Simulation summary

At the SevenNet-l3i5 (machine-learned potential) level, monoclinic Zn<sub>3</sub>Fe<sub>3</sub>Sc<sub>6</sub>B<sub>2</sub>C (C2/m, #12) (remark: doubtful: the cell and its end members may not have kept one structure) shows an energy of mixing from Sc2FeZnC and Sc2FeZnB in the P4/mmm structure of -3.682 meV/atom.